Computed values

Q: What does HSE06 give for Mn1 Rb2 Sc2 Se6 in No. 12?
A: The calculated least direct gap is 0.75 eV.